Calculations on NaNiO6WYb (P21) with r²SCAN+U yield an average Na Bader charge of 0.89 e, an average Yb Bader charge of 2.19 e, an average Ni Bader charge of 1.38 e, an average W Bader charge of 3.16 e and an average O Bader charge of -1.27 e. With r²SCAN+rVV10, we obtain for C16H14N2O3S (P-1) an average C Bader charge of 0.10 e, an average H Bader charge of 0.13 e, an average O Bader charge of -1.33 e, an average N Bader charge of -1.32 e and an average S Bader charge of 3.20 e. Calculations on C20H20N2NiO10 (P-1) with r²SCAN+rVV10 yield an average N Bader charge of -1.35 e, an average H Bader charge of 0.35 e, an average Ni Bader charge of 1.38 e, an average C Bader charge of 0.35 e and an average O Bader charge of -1.26 e. Calculations on HoCuPb (P63mc) with r2SCAN yield an average Ho Bader charge of 1.53 e, an average Cu Bader charge of -0.53 e and an average Pb Bader charge of -1.01 e.